Calculated properties

a-SiO$_2$ surface at a coverage of 4.1 OH/nm², band of the Si-O stretch of O bonded to Hf and Si (one mode per cell) at the reacting site before the step O-H* + O-HfCl3* → (O)2HfCl2* + HCl (earlier: HfCl4 binds at O-H and loses Cl as HCl), simulation cell of 1.5 nm² by rev-vdW-DF2 (remark: one small patch, and a learned potential made the glass) -> mean bond length ⟨r⟩ of the stretching bonds 1.599 Å